{"compound": "KO3Br", "space_group": "R3m", "method": "DFT (r2SCAN)", "computed Eg^dir [eV]": 3.921}
{"compound": "In3P2As", "space_group": "I-4m2, tetragonal", "method": "DFT (LDA)", "lowest Γ-point phonon frequency excluding acoustic modes (imaginary reported as negative) [cm^-1]": 54.46}